{"formula": "hexagonal Ta2Nb5N7", "sg": "P-6m2, #187", "case": "N-site P (site 3 of 4), 4.76% P", "xc": "DFT (LDA)", "computed HOMO-LUMO energy gap ΔE_HL [eV]": 0.000}